Computed values

* In24WSi23O72 (C2): DFT-r2SCAN (remark: the magnetic order is undecided) highest magnetic moment on any atom 0.81 Bohr magnetons, volume magnetization μ0M 0.01 T
* BaFeF4 (Cmc21): r2SCAN+U K0 59 GPa
* CaIrF6 (R-3): DFT-r2SCAN K0 15 GPa
* (110) ZrFe4Si2 surface (Pnnm): DFT-r2SCAN r²SCAN ΔE_ads(O) -1.262 eV
* La2InN (Cmcm): DFT-r2SCAN net magnetic moment μ 0.00 μ_B/atom
* WMn16Rh15Si16 (Cm): DFT-r2SCAN modulus of rigidity 72 GPa, tensile modulus 187 GPa
* Tb3Co2Ge4 (C2/m): DFT-r2SCAN mass per unit volume 8.65 g/cm3, ΔE vs. competing phases 16 meV/atom, electronic DOS g(EF) 0.46 per eV per atom
* Na3Sc2Pb3 (P63/mcm): DFT-r2SCAN (remark: the magnetic order is undecided) net magnetic moment μ 0.06 μ_B/atom
* (150) GdHgCd2 surface (Cmcm): DFT-r2SCAN workfunction 3.94 eV
* Gd3Pt (Pnma): DFT-r2SCAN formation energy -0.69 eV per atom
* Mg4Cd8Zn3BeTe16 (I-4): HSEsol calculated band gap 2.16 eV
* TiSi2O6 (C2): HSEsol calculated band gap 6.22 eV
* KOCN (potassium cyanate) (Ima2): DFT-HSE06 calculated Eg (direct) 6.47 eV
* Cs4BaI6 (R-3c): G0W0 from r2SCAN calculated difference between the direct and fundamental G0W0 band gaps without excitonic effects 0.00 eV
* Ag2CdSiS4 (I-42m), Ni replacing Ag: r2SCAN, against HSE06's band edges donor level below the CBM 1.15 eV, min(ET − EV, EC − ET) for the deepest defect level 0.95 eV, defect luminescence band maximum 0.89 eV, classical carrier capture barrier ΔEb 0.77 eV
* Ca3Pd4As4 (Immm): DFT-r2SCAN mass per unit volume 6.34 g/cm3, ΔE vs. competing phases 20 meV/atom, crystal binding energy relative to isolated atoms 4.05 eV per atom, electronic DOS g(EF) 0.44 per eV per atom